formula & symmetry & functional & remark & calculated band gap [eV] & lab value \\
\hline
zinc-blende InP & F-43m & DD-RSH-CAM with spin-orbit coupling & - & 1.42 & band gap 1.35 eV (300 K) \\
alpha-Zn$_2$V$_2$O$_7$ & - & GW (G₀W₀@HSE06) & - & 4.86 & - \\
CaAl$_2$Se$_2$S$_2$ & Cccm & HSE & - & 4.31 & - \\
Tl$_3$PmS$_3$ & P2$_1$/m & HSE & 4f levels left out & 1.67 & - \\
BaGeN$_2$ & Cmce & HSE & - & 3.41 & - \\
Hf$_3$O$_3$N$_2$ & Cmcm & GW (G₀W₀@r2SCAN) & - & 4.99 & - \\
ScSe$_5$ & P$\bar{1}$ & HSE & - & 1.68 & - \\
tetragonal TlInTe$_2$ & I4/mcm & HSE & - & 0.94 & band gap 0.86 eV (indirect) \\